r2SCAN meta-GGA run on WCo2Ir (Ama2) finished: free-carrier plasma frequency = 2.16 eV, root-mean-square Fermi velocity = 1.92 ×10⁵ m/s, ρ0λ product = 24.8 ×10⁻¹⁶ Ω m², ωp,min = 1.98 eV, largest principal plasma frequency = 2.40 eV, ρλ along the most favorable axis = 20.7 ×10⁻¹⁶ Ω m²
r2SCAN meta-GGA run on Ca6Si2ON (Fm-3m) finished: average partial charge on calcium by Bader partitioning = 1.37 e, average partial charge on silicon by Bader partitioning = -2.31 e, average partial charge on oxygen by Bader partitioning = -1.56 e, average partial charge on nitrogen by Bader partitioning = -2.02 e
r2SCAN meta-GGA run on Ni2SbTe (P-6m2) finished: ρ × λ (worst axis) = 11.2 ×10⁻¹⁶ Ω m²
r2SCAN meta-GGA run on AuMnLaGe2 (I-4m2) finished: average atomic basin volume of lanthanum from Bader analysis = 22.4 Å3, average atomic basin volume of manganese from Bader analysis = 14.0 Å3, average atomic basin volume of gold from Bader analysis = 23.7 Å3, average atomic basin volume of germanium from Bader analysis = 20.7 Å3
r2SCAN meta-GGA run on sodium uranyl tricarbonate (Na4UO2(CO3)3) (Cc) finished: hole eff. mass (b direction) = 30 m_0, a-axis hole mass mh,a = 40 m_0
r2SCAN meta-GGA run on lanthanum borate (LaBO3) (Cmcm) finished: B–O nearest-neighbor distance = 1.45 Å, La–O nearest-neighbor distance = 2.44 Å
r2SCAN meta-GGA run on IrScSrO6 (P312) finished: computed VBM–CBM gap = 0.00 eV
r2SCAN+rVV10 run on Mg2SeBr2 (P-3m1) finished: convex hull distance ΔE_hull = 2 meV/atom, cohesive energy Ec = 3.47 eV atom⁻¹, mass density = 3.96 g cm⁻³
r2SCAN meta-GGA run on Sc2MnLi3S6 (C2/m) finished: μ_0M_s = 0.22 T, electron spin polarisation at εF = 100 %
HSE06 hybrid DFT run on C16H18CdN12O2S2 (P-1) finished: computed VBM–CBM gap = 3.97 eV
r2SCAN+U run on PuRbFr2Cl6 (Fm-3m) finished: convex hull distance ΔE_hull = 10 meV/atom, mass density = 4.18 g cm⁻³
r2SCAN meta-GGA run on Pd5RuSc6 (Cmmm) finished: modulus of rigidity (G) = 38.6 GPa, E = 105 GPa, Poisson's ratio = 0.36, mass density = 7.12 g cm⁻³, B = 127 GPa, A^U = 0.35